## Ge7Si (P3m1), phosphorus on the silicon site, site fraction 1/4
GGA-PBE results
remark: doubtful
cell spin magnetic moment: 0.420 μB
largest atomic spin magnetic moment: 0.027 μB

## SnGeSe3S (P1)
PBE+D3(BJ) results
remark: doubtful: it includes the strain energy of another functional's geometry
enthalpy of formation: -0.29 eV atom⁻¹

## HfZr3Se8 (C222)
revTPSS results
remark: doubtful: the gap is so narrow that the bands may be crossed or inverted
calculated band gap: 0.04 eV

## AgZn3(11-20) (P-6m2), 4.3 Å thick film
GGA-PBE results
surface energy σ: 0.87 J/m²